Calculated properties

Cs₃ZnH₅ (I4/mcm), Zn self-interstitial; r2SCAN with HSE06 band edges (remark: further charges may be stable); (2+/0) CTL above the VBM: 2.13 eV; (2+/0) CTL below the CBM: 1.58 eV; (0/-) CTL above the VBM: 3.24 eV; (0/-) CTL below the CBM: 0.47 eV
alpha-ZnAl₂S₄, S on the Zn site; DD-RSH-CAM; (2+/+) CTL above the VBM: 0.85 eV; (2+/+) CTL below the CBM: 3.01 eV; (+/0) CTL above the VBM: 0.94 eV; (+/0) CTL below the CBM: 2.92 eV; (0/-) CTL above the VBM: 2.34 eV; (0/-) CTL below the CBM: 1.52 eV
HgCd₂SeS₂ (Cmc2₁), (110) surface plane, top layer HgCdSeS, then Cd₂S₂; r2SCAN+rVV10; surface energy σ: 0.40 J/m^2
D022 HfGa₃; r²SCAN; Ga–Ga nearest-neighbor distance: 2.73 Å; shortest Hf–Ga bond length: 2.73 Å
La₅Bi₃ (P6₃/mcm), (10-11) surface plane, top layer half a plane of La, then Bi; r2SCAN+rVV10; surface energy σ: 0.96 J/m^2
Hg3Se2Cl2 (I213), Cl on Se's site, in the growth that favours it most; r2SCAN+rVV10 with HSE06 band edges; defect formation energy with EF halfway between the VBM and CBM: 0.38 eV
TeO₃ (Pnna), (100) surface plane, top layer 2 O, then O, from the bulk band edges; HSE06; EA: 7.87 eV
Cu₁₀Hg₃Zn₂Sn₅S₂₀ (C2), (001) surface plane, top layer half a plane of Hg, then S, Cu, S, Sn, S, Cu, S, Hg, S, Cu, S, Sn and S, from the bulk band edges; r²SCAN; IP: 5.01 eV
Ba₂PtHfO₆ (Fm-3m), (110) surface plane, top layer half a plane of O, then Ba₂PtHfO₂; r²SCAN; surface energy σ: 1.67 J/m^2
Mg₂ScCr₃S₈ (R-3m), (0001) surface plane, top layer half a plane of Sc, then Mg; r²SCAN; sphere-integrated magnetisation of the outermost chromium atoms: 2.77 μB
Mn₂TaSe₆ (C2/m), (40-1) surface plane, top layer Se, then Ta; r2SCAN+rVV10; WF: 5.09 eV
GeₓMg₁₋ₓSe (x = 0.938) (Pnma), substitutionally disordered alloy; HSE06; calculated energy gap including spin-orbit interaction: 1.44 eV; calculated smallest direct gap: 1.47 eV
SrZnF4 (I41/a), (112) surface, ending in F over 2 F, from the bulk band edges; r²SCAN; EA: 3.02 eV
SrCuAs (P6₃/mmc), La-for-Sr substitution; r2SCAN with HSE06 band edges; number of unpaired electrons in the +1 charge state: 0.00; number of unpaired electrons in the 0 charge state: 1
4H-SiC (P6₃mc), Be–P defect pair (Be(Si)–P(C)); HSE06; μ_spin(q = 0): 1 μB; μ_spin(q = -1): 0 μB
beta-CuSCN (P6₃mc), N on the S site, assuming phase equilibrium with the bulk decomposition products; r2SCAN with HSE06 band edges; defect formation energy with EF halfway between the VBM and CBM: 0.01 eV
Ho2Si4CN6 (P21/c), C vacancy; r2SCAN with HSE06 band edges (remark: further charges may be stable; 4f levels left out); (3-/4-) CTL above the VBM: 4.37 eV; (3-/4-) CTL below the CBM: 0.05 eV
magnetite (Fe3O4) (Fd-3m), (311) surface, ending in O (out of 4 O) over Fe, 4 O and Fe; r²SCAN; WF: 5.26 eV [measured: Fe3O4 (magnetite, Fd-3m): work function = 5.2 eV (approximate value)]
BaIn₂Se₄ (Fddd), N-for-Se substitution, lattice site 32h, frac. coords 0.0 0.09 0.25, in the growth limit where the defect forms most readily; r2SCAN+rVV10 with HSE06 band edges; defect formation energy with EF halfway between the VBM and CBM: 2.78 eV
Al2TeSe2 (I41md), (101) surface, ending in half a plane of Al over Te and, on the other side, ending in half a plane of Al over 3 Se; r2SCAN+rVV10; surface energy γ̄ (mean of top and bottom surfaces): 0.66 J/m^2; mean tensile surface stress averaged over in-plane directions: -0.1 N/m
HoCu₄In (F-43m), (110) surface plane, top layer half a plane of Cu, then HoCu₂In; r²SCAN; WF: 4.18 eV
sillimanite (Al₂SiO₅) (Pnma), Al monovacancy, 4a position (0, 0, 0), optimal growth conditions for forming this defect; r2SCAN with HSE06 band edges; energy of formation for net charge +2 with the electron chemical potential at the VBM: 5.55 eV; energy of formation for net charge +1 with the electron chemical potential at the VBM: 6.31 eV; energy of formation for net charge -2 with the electron chemical potential at the VBM: 10.72 eV; energy of formation for net charge -3 with the electron chemical potential at the VBM: 14.77 eV
monoclinic BaIrO₃ (C2/m), (100) surface plane, top layer Ba, then O; r²SCAN; surface energy σ: 0.78 J/m^2
BaSm₂CoO₅ (Immm), (013) surface plane, top layer O, then O and Sm, from the bulk band edges; HSE06 (remark: 4f levels left out); EA: 1.41 eV
cubic antiperovskite K₃AuO, (100) surface plane, top layer K₂O, then KAu, from the bulk band edges; HSE06; IP: 3.22 eV
NiFeTe (P-3m1); r2SCAN+rVV10; layer exfoliation energy: 27.7 meV/Å^2; energy per atom required to isolate a layer from the bulk: 64 meV atom⁻¹; N(EF) of the monolayer: 0.55 per eV per atom; Φ_monolayer: 4.18 eV; monolayer total magnetic moment: 3.18 μB per formula unit
Ba2Cu2Cd2S5 (C2/m), (001) surface, ending in half a plane of S over S and Ba; r²SCAN; surface energy σ: 0.57 J/m^2
FePS (P2₁/c), P monovacancy, under the most favorable growth conditions for the defect; r2SCAN with HSE06 band edges (remark: further charges may be stable); energy of formation for net charge 0 with the electron chemical potential at the VBM: 2.65 eV; energy of formation for net charge -1 with the electron chemical potential at the VBM: 3.31 eV; energy of formation for net charge -2 with the electron chemical potential at the VBM: 4.69 eV; energy of formation for net charge -3 with the electron chemical potential at the VBM: 6.27 eV
CaMnIrGe₂ (I-4m2), (103) surface plane, top layer half a plane of Mn, then Ir and, on the other side, top layer half a plane of Mn, then Ge; r²SCAN; surface energy γ̄ (mean of top and bottom surfaces): 1.15 J/m^2; mean tensile surface stress averaged over in-plane directions: 0.4 N/m
Ba₃Nb₂O₂(PO₄)₄ (P-1), (010) surface plane, top layer half a plane of BaO₂, then O; r²SCAN; position of filled surface states above the valence band edge: 0.20 eV; direction-averaged surface stress (tensile positive): -0.1 N/m
NdMn₂Si₂ (I4/mmm), (101) surface plane, top layer half a plane of Nd, then Mn; r²SCAN (remark: 4f moments left out); sphere-integrated magnetisation of the outermost manganese atoms: 3.68 μB
Ag2CdSnS4 (Pc), self-trapped electron; r2SCAN+rVV10 (remark: no self-trapped carrier was found); EST: 0.00 eV